DFT results

DFT-r2SCAN predicts that layered hexagonal (held flat) Al0.67Sc0.33N with La on 8.33% of the cation sites (clamped to the wurtzite phase's (0001) plane at 0% biaxial strain, one quasi-random Al28Sc16La4N48 cell) (remark: not checked against measurements) has a relative energy with respect to the wurtzite film of 311.1 meV per formula unit.

DFT-r2SCAN gives indium-doped AlN, hexagonal BN-like polymorph with planarity enforced, 16.7% cation-site doping (on a wurtzite-phase (0001) template at -3% epitaxial strain, single quasirandom Al40In8N48 supercell) (remark: not checked against measurements) a relative energy with respect to the wurtzite film of 706.0 meV per formula unit.

DFT-PBEsol gives gadolinium-doped GaN, hexagonal BN-like polymorph with planarity enforced, 16.7% cation-site doping (on a wurtzite-phase (0001) template at -3% epitaxial strain, single quasirandom Ga40Gd8N48 supercell) (remark: not checked against measurements) a relative energy with respect to the wurtzite film of 508.7 meV per formula unit.

DFT (LDA) predicts that gallium-doped Al0.67Sc0.33N, hexagonal BN-like polymorph with planarity enforced, 8.33% cation-site doping (on a wurtzite-phase (0001) template at +3% epitaxial strain, single quasirandom Al28Sc16Ga4N48 supercell) (remark: not checked against measurements) has a relative energy with respect to the wurtzite film of 44.7 meV per formula unit.

DFT (LDA) gives lutetium-doped AlN, hexagonal BN-like polymorph with planarity enforced, 16.7% cation-site doping (on a wurtzite-phase (0001) template at -3% epitaxial strain, single quasirandom Al40Lu8N48 supercell) (remark: not checked against measurements) a relative energy with respect to the wurtzite film of 596.0 meV per formula unit.

DFT-PBEsol predicts that yttrium-doped Al0.75Sc0.25N, hexagonal BN-like polymorph with planarity enforced, 16.7% cation-site doping (on a wurtzite-phase (0001) template at +3% epitaxial strain, single quasirandom Al28Sc12Y8N48 supercell) (remark: not checked against measurements) has a relative energy with respect to the wurtzite film of 65.6 meV per formula unit.

HSE06 on r2SCAN+rVV10 geometries gives lanthanum-doped GaN, hexagonal BN-like polymorph with planarity enforced, 16.7% cation-site doping (on a wurtzite-phase (0001) template at +3% epitaxial strain, single quasirandom Ga40La8N48 supercell) (remark: not checked against measurements) a relative energy with respect to the wurtzite film of 365.0 meV per formula unit.

DFT (LDA) gives layered hexagonal (held flat) AlN with Ca on 8.33% of the cation sites and Si on 8.33% of the cation sites (clamped to the wurtzite phase's (0001) plane at +1% biaxial strain, one quasi-random Al40Ca4Si4N48 cell) (remark: not checked against measurements) a relative energy with respect to the wurtzite film of 349.1 meV per formula unit.

DFT (LDA) gives lanthanum-doped AlN, hexagonal BN-like polymorph with planarity enforced, 8.33% cation-site doping (on a wurtzite-phase (0001) template at -1% epitaxial strain, single quasirandom Al44La4N48 supercell) (remark: not checked against measurements) a relative energy with respect to the wurtzite film of 488.4 meV per formula unit.

DFT-PBEsol gives boron-doped AlN, hexagonal BN-like polymorph with planarity enforced, 8.33% cation-site doping (on a wurtzite-phase (0001) template at +1% epitaxial strain, single quasirandom Al44B4N48 supercell) (remark: not checked against measurements) a relative energy with respect to the wurtzite film of 315.7 meV per formula unit.

RPA@r2SCAN on r2SCAN+rVV10 geometries predicts that layered hexagonal (held flat) GaN (clamped to the wurtzite phase's (0001) plane at 0% biaxial strain) (remark: not checked against measurements) has a relative energy with respect to the wurtzite film of 597.7 meV per formula unit.

DFT-r2SCAN gives magnesium-doped ZnO, hexagonal BN-like polymorph with planarity enforced, 66.7% cation-site doping (on a wurtzite-phase (0001) template at -1% epitaxial strain, single quasirandom Mg32Zn16O48 supercell) (remark: not checked against measurements) a relative energy with respect to the wurtzite film of 206.9 meV per formula unit.